DFT results

Crystal & Symmetry & Functional & Result \\
\hline
ZnBa$_2$TeS$_5$ & Cmc2$_1$ & r2SCAN+rVV10 & CBM effective mass 0.46 m₀ \\
FeP$_2$TeO$_8$ & P$\bar{1}$ & r2SCAN+U & Bader volume averaged over Fe sites 12.2 Å3; Bader volume averaged over P sites 2.9 Å3; Bader volume averaged over Te sites 16.1 Å3; Bader volume averaged over O sites 16.3 Å3 \\
IrRuMnGe & F$\bar{4}$3m & r2SCAN meta-GGA & Bader volume averaged over Mn sites 9.3 Å3; Bader volume averaged over Ru sites 15.4 Å3; Bader volume averaged over Ir sites 18.0 Å3; Bader volume averaged over Ge sites 11.9 Å3 \\
CuRbCsF$_6$ & C2 & HSE06 hybrid DFT & calculated VBM–CBM gap 2.0 eV \\